Calculated properties

bare Ru(0001) surface, reaction HfCp(NMe2)3 → Hf(C5H5)(NMe2)2* + NMe2* (HfCp(NMe2)3 = (cyclopentadienyl)tris(dimethylamido)hafnium) at a full inhibitor layer of butylphosphonic acid (bound by BuPO3H2 → PC4H10O3* + ½ H2; 5.7 per nm²), less one molecule per cell,, 1.57 nm² supercell, gas pressure 10 Pa by transition-state theory on r²SCAN+rVV10 (remark: not checked against measurements; a surface atom is drawn up, over an unknown barrier; from a constrained structure, not a true saddle; its electronic state is in doubt; the final products' energy is unknown; the reference layer relaxed to a lower form; with estimated vibrations) => log₁₀ of the net reaction rate per surface site (s⁻¹) at 150 °C, side reactions ignored -89.2, log₁₀ of the net reaction rate per surface site (s⁻¹) at 250 °C, side reactions ignored -73.5, log₁₀ of the net reaction rate per surface site (s⁻¹) at 350 °C, side reactions ignored -62.8
2×1-reconstructed (100) face of silicon with one hydrogen atom chemisorbed on every dimer atom, band of the symmetric Si-Cl stretch of Cl bonded to Si (mixed with the Si-Si stretch of Si bonded to C, two Cl and Si; one mode per cell) at the reacting site after the step Si-H* + Si(nPr)Cl3 → Si-Si(nPr)Cl2* + HCl, 1.2 nm² supercell by r²SCAN+rVV10 (remark: the product may have lower forms) => harmonic normal-mode frequency 516 cm^-1, harmonic frequency with H replaced by D 489 cm^-1